formula  case  method  remark  isotropic ¹H hyperfine coupling [MHz]  principal ¹H hyperfine value (smallest in size) [MHz]  principal ¹H hyperfine value (middle in size) [MHz]  principal ¹H hyperfine value (largest in size) [MHz]
a-InGaZnO₄ obtained at a quenching rate of 3 K ps⁻¹  H atom (neighbours In at 2.02 Å (which has 5 O), Ga at 2.13 Å (5 O); nearest O at 2.24 and 2.34 Å) with the most spin in its sphere at interstitial H (charge 0; as H on metal; nearest metals In at 2.0 Å, Ga at 2.1 Å, Ga at 2.7 Å, Ga at 2.7 Å and In at 2.8 Å)  HSE06 on r2SCAN geometries  a learned potential made the glass; the structure isn't a minimum in HSE06; this form is never the stable one in HSE06  1121  1116  1120  1129
amorphous Ga-Zn oxide (Ga:Zn = 1:1)  H atom (neighbours Zn at 1.65 Å (which has 3 O), Zn at 1.73 Å (3 O); nearest O at 2.50 and 2.78 Å) at an O vacancy holding one H (charge 0; as H on metal; the missing O was bonded to 1 Ga and 3 Zn; nearest metals Zn at 1.7 Å, Zn at 2.0 Å, Ga at 2.2 Å, Zn at 2.3 Å and Ga at 3.3 Å)  r²SCAN  not checked against measurements; a learned potential made the glass; this form is never the stable one in HSE06  8.8  7.5  8.3  10.6
amorphous Ga-Zn oxide (Ga:Zn = 5:1)  H atom (neighbours Ga at 1.67 Å (which has 3 O), Ga at 1.88 Å (3 O); nearest O at 2.71 and 2.72 Å) at an O vacancy holding one H (charge 0; as H on metal; the missing O was bonded to 3 Ga; nearest metals Ga at 1.8 Å, Ga at 1.9 Å, Ga at 2.8 Å, Ga at 2.9 Å and Zn at 3.4 Å)  LAK on r2SCAN geometries  not checked against measurements; a learned potential made the glass; the structure isn't a minimum in HSE06; this form is never the stable one in HSE06  74  66.0  66.0  90.0